RbCeIn2Br6 (space group R3) was studied in r²SCAN+U, where its formation energy per atom equals -1.58 eV/atom.
Within r²SCAN+rVV10, Ag3InTiS4 (space group P-43m) is found to have a formation energy per atom of -0.58 eV/atom.